Simulation summary

| Formula | Symmetry | System | Method | Remark | Result | experiment |
|---|---|---|---|---|---|---|
| Sr2FeCuO6 (strontium iron copper oxide) | Fm-3m, no. 225 | - | DFT (r2SCAN) | - | net magnetization 0.4 Bohr magnetons per atom | - |
| disodium telluride (Na2Te) | P6_3/mmc, no. 194 | - | hybrid DFT (HSE06) | - | computed minimum direct band gap 1.671 eV | - |
| YLuAl2O6 (yttrium lutetium aluminum oxide) | P-3m1, no. 164 | - | RPBE | - | direction-averaged hole mass mh (harmonic mean) 1.221 m_e | - |
| GeZrN2 | P-6m2, no. 187 | - | PET-OMat-S (machine-learned potential) | - | ΔHf -0.4 eV atom⁻¹ | - |
| MoP | P-6m2 | -2% biaxial strain in the (0001) plane | DFT (PBEsol) | - | unit-cell parameter a 3.145 Å; c 3.218 Å; mass per unit volume 7.644 g/cm3; mean NN distance 2.426 Å; minimum first-shell distance around Mo 2.426 Å; longest Mo–X distance (X = first-shell neighbor) 2.426 Å | unstrained MoP (P-6m2): density = 7.5 g/cm³; unstrained MoP (WC type, hexagonal, P-6m2): a = 3.23, c = 3.207 Å |
| 3R-MoS2 | R3m | at 0.5 GPa | PBE0@PBE | - | computed E_gap 1.8 eV | - |
| TaMo3S8 (tantalum molybdenum sulfide) | Imm2, no. 44 | +4.5% biaxial strain in the (010) plane | GFN1-xTB (tight binding) | doubtful: it relaxed to a cell whose proportions differ from the given one's by over 8% | density of electronic states g(E) within roughly 0.4 eV on either side of the Fermi level 0.401 states/eV per atom; E_strain 39.65 meV per atom; average in-plane stress (tensile positive) 7.327 GPa | - |
| ordered Hf0.5Zr0.25Ti0.25S2 | P-42m, no. 111 | - | TASK | - | computed minimum direct band gap 1.187 eV | - |
| MnGaSe2Br | P2/m, no. 10 | - | DFT (PBE) | not the ground state | net magnetization 1.0 Bohr magnetons per atom | - |
| Li6SbPTe8 | Amm2 | - | DFT (PBE) | - | ΔHf -0.5 eV atom⁻¹ | - |
| In2AlP3 (indium aluminum phosphide) | I-4m2, no. 119 | - | DFT (PBEsol) | - | computed E_gap 1.3 eV | - |
| ordered Sc0.6In0.4N | I4/mmm, no. 139 | - | DFT (PBEsol) | - | average electron effective mass 0.28 m_e | - |
| CuCoNi intermetallic | I4mm, no. 107 | - | SevenNet-l3i5 (machine-learned potential) | - | VRH shear modulus G 78.91 GPa; Young's modulus E in the Hill approximation 208.5 GPa; elastic constant C11 342.4 GPa; elastic constant C12 94.80 GPa; elastic constant C13 160.8 GPa; elastic constant C33 236.0 GPa | - |
| Na5LiS6 (sodium lithium sulfide) | Amm2, no. 38 | at 2 GPa | PET-OMat-S+D3(BJ) (machine-learned potential) | without LO-TO splitting | highest Γ-point phonon frequency 461 cm^-1 | - |
| Cu3TeS3Cl | R3m, no. 160 | +1.5% shear strain between [1-100] and [11-20] | DFT (PBEsol) | - | mean NN distance 2.292 Å; minimum first-shell distance around Cl 2.426 Å; longest Cl–X distance (X = first-shell neighbor) 2.429 Å | - |
| Cd6S3Se2Te | Cm, no. 8 | -1.5% uniaxial strain along [001] | DFT (PBEsol) | - | unit-cell parameter a 15.83 Å; b-axis length 4.288 Å; c 9.989 Å; mass per unit volume 5.360 g/cm3; mean NN distance 2.566 Å; minimum first-shell distance around Se 2.609 Å | - |